Calculated properties

aqueous [Ta(C2H3O2)2(OH)3], pentagonal bipyramidal, singlet, ligand bound by 4 carboxyl O; ligand, in any protonation state: acetate / B3LYP-D4/C-PCM with 12 explicit outer waters / mean bond length from Ta to the ligand's carboxyl O: 2.231 Å / mean bond length from Ta to hydroxide: 1.913 Å / number of hydrogen bonds donated to the outer waters: 3 / number of hydrogen bonds accepted from the outer waters: 6
gas-phase dissociation HfCp(OH)3⁺ → Hf(OH)3 + Cp⁺ / ωB97M-V//ωB97X-D3(BJ) (remark: not checked against measurements) / dissociation energy at 0 K: 4.24 eV
monoclinic HfO2 (P21/c), Ti on Hf's site next to interstitial H, charge 0, spin 1/2, about C1 symmetry, nucleus: Hf with 7 O at 2.05 to 2.25 Å, 3.4 Å from the atom with the most spin / HSE06 hybrid DFT (remark: hardly checked against measurements for such a metal; the isotropic part lacks core polarization) / principal ¹⁷⁷Hf hyperfine value (smallest in size): 4.10 MHz / principal ¹⁷⁷Hf hyperfine value (middle in size): 4.35 MHz / principal ¹⁷⁷Hf hyperfine value (largest in size): 4.72 MHz
gaseous HfClBr, name: bromochlorohafnium / ωB97X-D3(BJ) / harmonic wavenumber (mode 1 of 3 in ascending order): 11 cm-1 / harmonic wavenumber (mode 2 of 3 in ascending order): 257 cm-1 / harmonic wavenumber (mode 3 of 3 in ascending order): 382 cm-1